First-principles data

r2SCAN predicts that Sc2CO [R-3m] has a formation energy of -2.13 eV per atom. r2SCAN+rVV10 predicts that GaGeTe [R3̄m] has a formation energy of -0.28 eV per atom. r2SCAN gives Ti₃N₄ [C2/c] a formation energy of -1.61 eV per atom. r2SCAN predicts that ordered Rb₀.₅Na₀.₅MgH₃ [P4/mmm] has a formation energy of -0.30 eV per atom.